{"formula": "diamond cubic Si", "sg": "Fd3̄m, No. 227", "case": "(C_Si + Pt_Si) complex, charge -1, spin 1/2, about Cs symmetry, nucleus: Si with 1 Pt at 2.34 Å and 3 Si at 2.36 to 2.41 Å, 2.34 Å from the atom with the most spin, mean of 2 alike", "xc": "HSE06", "site spin magnetisation (Voronoi-cell integration) [electrons]": 0.049, "integrated s spin density inside the atomic PAW sphere [electrons]": 0.003, "PAW-sphere p spin population of the atom [electrons]": 0.009, "d-projected spin magnetization within the atom's PAW sphere [electrons]": 0.003}